(001)-oriented Si with an otherwise H-saturated 2×1 surface reconstruction, reaction GeH3SiH3(g) → GeH2SiH3* + H* (dissociative adsorption) at the two atoms of one dimer (bare Si and bare Si), simulation cell of area 2.36 nm² by r2SCAN+rVV10 -> TS bond length of the new Ge-Si bond 3.07 angstrom, TS bond length of the new H-Si bond 1.60 angstrom, TS bond length of the scissile Ge-H bond 1.82 angstrom